First-principles data

An ordered monolayer of the thiol C6H6S (R-SH → RS* + ½ H2, R = phenyl) on bare (100) surface of TiC (4.29 molecules/nm², 2 per cell) was studied in BEEF-vdW on rev-vdW-DF2 geometries (remark: this kind of calculation missed its lab check; such changes were mostly too negative), where its change in work function on coating equals -0.64 eV.
Within PBEsol on HSE06 geometries, interstitial O (charge 0; 0.3 Å into the amorphous Al2O3 from the interface; nearest its centre are O at 0.0 Å, O at 1.5 Å and Al at 1.8 Å) in a stack of amorphous Al2O3 on amorphous InGaZn4O7 (remark: atoms' shifts narrowly missed their lab check; one small model of the interface) is found to have an initial-state O 1s binding-energy shift caused by the defect (mean over 2 atoms 2.9 Å from the defect's centre, the lower in value of 2 sorts there) of -0.06 eV, an initial-state O 1s binding-energy shift caused by the defect (one atom 2.9 Å from the defect's centre, the higher in value of 2 sorts there) of 0.08 eV, an initial-state Ga 2p binding-energy shift caused by the defect (one atom 2.9 Å from the defect's centre) of -0.01 eV, an initial-state Al 2p binding-energy shift caused by the defect (one atom 3.0 Å from the defect's centre) of 0.04 eV, an initial-state O 1s binding-energy shift caused by the defect (one atom 3.0 Å from the defect's centre) of -0.07 eV and an initial-state O 1s binding-energy shift caused by the defect (one atom 3.1 Å from the defect's centre, the lower in value of 2 sorts there) of -0.09 eV.
the entrance-channel complex of the gas-phase PtCl2(CO)2 + CH3CH2OH → Pt(CH3CH2O)Cl(CO)2 + HCl protolysis (S = 0) was studied in ωB97X-D3(BJ), where its entropy at 298 K and 1 bar relative to the separated reactants equals -145.3 J/(mol K) and its total Hirshfeld charge on the first reactant's atoms equals 0.02 e.
Within PBE0-D3(BJ)/SMD//B3LYP-D4, the Si-Si bond oxidation of SiF3-Si(SiH3)(GeH3)2 (SiGe cluster model) by HO2⁻ in aqueous solution (reactants plus 3 explicit H2O, etchant conc. 1 M, multistep oxidative route) (remark: this method missed its lab check) is found to have a Gibbs energy barrier at 25 °C (largest rise from the reactants or any minimum reached first) of 30.0 kJ/mol and a log10 of the Eyring rate per bond in s⁻¹ (25 °C, 1 mol/L of etchant) of 7.5.
an As dangling bond backed by two Ga and one As, near the Al2O3/As-terminated GaAs(001) interface (1.6 Å into the GaAs from interface 2, the lower As-terminated (001) face of GaAs against Al2O3, total charge +1, reaction: As-H + H in a bond of the channel → bare As + H2) was studied in HSE06 (remark: one path at one site in one model; a route with other bond changes is lower; the bonds that change differ from those named; an end point may not be fully relaxed; not checked against measurements), where its forward barrier equals 2.13 eV and its reverse barrier equals 0.82 eV.
A surface Al atom (bonded to 3 N, and to O of the adsorbate; level with the adsorbate-free surface's top heavy atom; Al-N 1.78 to 1.87 Å, Al-adsorbate O 1.97 Å) beside intact adsorbed CoCp(CO)2 on clean (10-10) surface of AlN (adsorbed at a surface density of 1.08 × 10¹⁴ per cm²) was studied in r2SCAN on r2SCAN+rVV10 geometries, where its Bader charge of Al (ground state) equals 2.40 e and its Bader charge of Al (with the core hole, counting its charge) equals 2.70 e.
Within DD-PBE0 on HSE06 geometries, the Al(Hf)–N(O) complex in ferroelectric orthorhombic HfO2 (charge +1, spin 1/2, on the O site with 3 Hf at a mean 2.10 Å, about C1 symmetry, nucleus: O with 1 N at 1.41 Å and 2 Hf at 2.15 to 2.27 Å, 1.41 Å from the atom with the most spin) (remark: the electron may be partly the host's own) is found to have an isotropic ¹⁷O hyperfine coupling a of -7.02 MHz, an axial ¹⁷O hyperfine coupling b (A∥ = a + 2b) of -18.9 MHz, a quadrupole coupling eQVzz/h of ¹⁷O of -11.8 MHz and a net spin on the atom (in its Voronoi cell) of 0.098 electrons.
The Hf(Al)–N(O) complex in rhombohedral LaAlO3 (charge 0, atom: N with 1 Al at 1.86 Å, 1 Hf at 1.98 Å and 4 La at 2.51 to 2.91 Å, part of the defect) was studied in PBEsol ΔSCF on r2SCAN geometries (remark: such values missed their lab check), where its core-level N 1s binding-energy shift (relative to N on O's site at charge -1) equals 0.41 eV.
SiH3SiH2SiH2 at Si-terminated WSi2(112) (tetragonal polymorph) precovered by 4.8 CH3 per nm² (simulation cell of 1.24 nm² in the surface plane) was studied in rev-vdW-DF2, where its net Bader charge on the adsorbate equals -0.20 e, its work function change on adsorption equals 0.39 eV and its highest harmonic wavenumber of the adsorbate equals 2153 cm-1.
The O(i)–V(Al) complex in Al2Ti (Cmmm) (Al vacancy on the 2d site, a < b) was studied in r2SCAN + defect scattering theory (remark: not checked against measurements), where its residual resistivity in the dilute limit (averaged over directions) equals 37.1 μΩ cm per at.%, its residual resistivity in the dilute limit (along a) equals 17.9 μΩ cm per at.%, its residual resistivity in the dilute limit (along b) equals 33.5 μΩ cm per at.% and its residual resistivity in the dilute limit (along c) equals 60.0 μΩ cm per at.%.
An In atom (bonded to 5 O; to 6 O without the defect; 2.43 Å from the defect) at an O vacancy (charge +2; the missing O was bonded to 2 In and 2 Zn; nearest metals Zn at 2.1 Å, Zn at 2.3 Å, In at 2.4 Å, In at 2.4 Å and Zn at 2.8 Å) in non-crystalline In-Zn oxide of metal composition In:Zn = 1:2 was studied in r2SCAN (remark: such values missed their lab check, which had only other elements; a learned potential made the glass; includes a lasting rearrangement of the glass), where its quadrupole coupling C_Q of ¹¹⁵In equals 184 MHz and its field-gradient asymmetry η equals 0.60.
The N(S)–V(S) complex in molybdenite (MoS2) (P63/mmc) (2H polytype, at the measured lattice, charge 0, Cs but nearly C3v symmetry, local vibrational mode: the 2nd highest of 3) was studied in RPBE, where its harmonic wavenumber equals 670 cm-1.
a near-interface O dangling bond bonded to two Hf for a-HfO2 on 1L-MoS2 (a-HfO2 side of interface 2, d = 1.5 Å) was studied in HSE06+D3(BJ) (remark: one site in one model; this method missed its lab check), where its transition level above valence band of monolayer MoS2 (+1/-1) equals 0.54 eV.
The reaction SiCl3CH3(g) → SiCl2CH3* + Cl* (dissociative adsorption; SiCl2CH3 goes to the C atom and Cl to the Si atom) at two bonded surface atoms (bare Si and bare C) on otherwise H-covered 4H-SiC(11-20) (1.07 nm² cell) was studied in HSE06-D3(BJ)//r2SCAN+rVV10 (remark: its k-points omit Γ, so the gap may be too wide), where its calculated gap of the thin slab with its surface states (before the step) equals 2.69 eV, its highest occupied level of the slab (before the step, relative to vacuum) equals -5.43 eV, its lowest unoccupied level of the slab (before the step, relative to vacuum) equals -2.74 eV, its calculated gap of the thin slab with its surface states (at the transition state) equals 3.02 eV and its calculated gap of the thin slab with its surface states (with the products adsorbed) equals 4.38 eV.
A recoiling P atom in GaP (F-43m) (bonded to 4 Ga, 144-atom cell at 0 K, kicked about 3° off [110], 33° from pointing at a bonded neighbour, on a line that passes 0.2 Å from the P atom 3.9 Å ahead, one trajectory after a recoil of 15.7 eV) was studied in r2SCAN molecular dynamics, where its distance of the struck atom from its site (at 437.97 fs) equals 2.62 Å and its distance of the struck atom from its site (at 650.37 fs) equals 2.42 Å.
Within r2SCAN, one N atom replacing one O atom in amorphous In-Zn oxide (In:Zn atomic ratio 5:1) (O site, d(In–O) = 2.05, 2.09, 2.09 Å in the defect-free cell, EF = E_CBM, chemical potentials from ½N2 and ½O2) (remark: a learned potential made the glass; not checked against measurements, and a related check on crystals missed; one site in one model; may include the glass's own relaxation; in a larger cell the conduction band may take its electrons; includes a lasting rearrangement of the glass) is found to have a formation energy (charge +1) of 4.29 eV.
A Hf atom (bonded to 5 O at 2.08 to 2.17 Å and 1 W at 3.18 Å; 4.3 Å from the defect's centre; 3.0 Å into the monoclinic HfO2(010) from the electrode's outer plane) at C on O's site (1.4 Å outside the electrode's outer plane) in a stack of W(110)/monoclinic HfO2(010)/W(110) stack was studied in LAK ΔSCF on r2SCAN geometries (remark: atoms' shifts narrowly missed their lab check; one small model of the interface; atoms move off their sites; a final state screened by an electron from the metal, up to 1 eV under the poorly screened one; the oxide's binding energies are probably too high), where its difference of the Hf 4f binding energy from that of gaseous HfF4 (the solid's counted from the Fermi level, and the gas's from the vacuum level) equals -8.79 eV.
An O atom (bonded to 1 In and 2 Zn at 1.86 to 2.07 Å) in non-crystalline In-Zn oxide of metal composition In:Zn = 1:1 (defect-free, melt-quenched sample 7) was studied in LAK on r2SCAN geometries (remark: such values missed their lab check; a learned potential made the glass), where its quadrupole coupling C_Q of ¹⁷O equals 4.75 MHz.
Within B3LYP-D4/C-PCM with no outer waters, aqueous [Zr(C4H5NO4)(OH)2(H2O)2] (pentagonal bipyramidal, singlet, ligand bound by 1 amine N and 2 carboxyl O; ligand, in any protonation state: iminodiacetate) is found to have a longest bond length from Zr to water of 2.338 Å.
Within PBEsol on r2SCAN geometries, vanadium in an interstitial position in TaN (P-62m) (remark: not checked against measurements; may not be converged with the cell's size) is found to have a solution energy (against bulk V) of 7.62 eV.
the reaction Pt(MeCp)(CH3)2* → Pt(CH3)2* + (MeCp)* on Si-terminated PtSi(011) (axes b < a < c) was studied in RPBE//rev-vdW-DF2, where its activation barrier from the adsorbed reactant equals 0.32 eV.
Fe(i) in Al7BN8 (Cm) (ordered phase of the alloy, optimal growth conditions for incorporation, Fe chemical potential 0 eV relative to its elemental reference) was studied in r2SCAN with HSE06 band edges (remark: a lower state may be missing; not checked against measurements), where its formation energy with Fermi level in mid gap equals 3.11 eV.
Within LAK on r2SCAN geometries, an In atom (neighbours O at 2.00, 2.07, 2.16, 2.18 and 2.46 Å; nearest metal Ga at 3.09 Å; 5.09 Å from the defect) at an O vacancy holding one H (charge 0; as H on metal; the missing O was bonded to 2 In and 1 Ga; nearest metals Ga at 2.0 Å, In at 2.1 Å, In at 2.2 Å, In at 3.2 Å and Zn at 3.3 Å) in a-In–Ga–Zn–O with cation ratio In:Ga:Zn = 1:2:1 (remark: a learned potential made the glass; it may ionize in a larger cell; this form is never the stable one in HSE06) is found to have a net s spin on the atom (in its PAW sphere) of 0.003 electrons, a net p spin on the atom (in its PAW sphere) of 0.000 electrons and a net d spin on the atom (in its PAW sphere) of 0.001 electrons.
O(S) in zincblende ZnS was studied in DD-RSH-CAM, where its only stable charge equals 0.00 e.